Simulation summary

| Formula | System | Method | Remark | Result |
|---|---|---|---|---|
| SiMe3(NEt2) adsorbed on bare W(110) | coverage 0.88 per nm², intact | r2SCAN+rVV10 | - | deformation energy of the substrate 0.11 eV; adsorbate preparation energy 0.54 eV; interaction energy of adsorbate and substrate frozen in their adsorbed geometries -1.82 eV; change in nonlocal dispersion energy on adsorption -0.90 eV |
| CO₂ adsorbate on a fluorinated m-ZrO₂(-111) slab, 18.0 F atoms/nm² | not dissociated, surface concentration 0.75E14 cm-2 | r2SCAN+rVV10 | the surface is metastable, as it has a lower form | deformation energy of the substrate 0.14 eV; adsorbate preparation energy 0.01 eV; interaction energy of adsorbate and substrate frozen in their adsorbed geometries -0.53 eV; change in nonlocal dispersion energy on adsorption -0.19 eV; ΔE_ZPE on adsorption 0.03 eV; highest harmonic wavenumber of the adsorbate 2422 cm-1 |
| SiH₄ adsorbate on a bare α-Al₂O₃(1-102) slab | not dissociated, surface concentration 0.82E14 cm-2 | r2SCAN+rVV10 | - | deformation energy of the substrate 0.70 eV; adsorbate preparation energy 1.94 eV; interaction energy of adsorbate and substrate frozen in their adsorbed geometries -3.54 eV; change in nonlocal dispersion energy on adsorption -0.22 eV; ΔE_ZPE on adsorption 0.11 eV; highest harmonic wavenumber of the adsorbate 2242 cm-1 |
| VCp2 adsorbed on α-cristobalite SiO2(101) with 4.9 single silanols per nm² | not dissociated, surface concentration 0.61E14 cm-2 | r2SCAN+rVV10 | - | deformation energy of the substrate 0.14 eV; adsorbate preparation energy 0.01 eV; interaction energy of adsorbate and substrate frozen in their adsorbed geometries -0.86 eV; change in nonlocal dispersion energy on adsorption -0.37 eV |